DFT results

Sc₅ZrRh₄ (P4/mmm, No. 123), (110)-oriented surface, 9.0 Å film
functional: r2SCAN+SOC
remark: doubtful: it includes the strain energy of another functional's geometry
surface formation energy: 1.61 J m-2

IrCuZn₆ (Pmm2, No. 25), neutral copper vacancy defect (VCu), 32-atom cell
functional: hybrid DFT (HSE06)
DOS within ~0.4 eV of E_F: 0.250 states/eV per atom

ZnInSn (F4̄3m, No. 216), (110)-oriented surface, 9.3 Å film
functional: r2SCAN+rVV10
WF: 4.21 eV

Ba₂Al (I4/mmm, No. 139), neutral interstitial barium (Baᵢ), 27-atom cell
functional: r2SCAN+SOC
DOS within ~0.4 eV of E_F: 0.854 states/eV per atom

SrGe2 (Pnma), neutral Ge vacancy (site 2 of 3), 24-atom cell
functional: RS-DDH
computed gap between the highest occupied and lowest unoccupied levels: 0.174 eV
net magnetic moment of the simulation cell (spin only): 2 Bohr magnetons
largest local spin magnetic moment μ_spin: 0.151 Bohr magnetons

Cd₇SnS₂Se₆ (Cm, No. 8), neutral cadmium vacancy defect (VCd) (site 6 of 7), 32-atom cell, from the pure elements
functional: hybrid DFT (HSE06)
remark: doubtful: it includes the strain energy of another functional's geometry
defect formation enthalpy ΔH_f: 1.56 eV

Ti₃AsSe₃ (P6₃/m, No. 176)
functional: DFT (PBEsol)
DOS within ~0.4 eV of E_F: 0.652 states/eV per atom

rock salt PbSe, tantalum incorporated on the lead sublattice (TaPb), 1 in 16
functional: r2SCAN+rVV10
remark: doubtful: the moment doesn't fit the electron count, so bands are partly filled on this k-mesh
net magnetic moment of the simulation cell (spin only): 2 Bohr magnetons
largest local spin magnetic moment μ_spin: 1.380 Bohr magnetons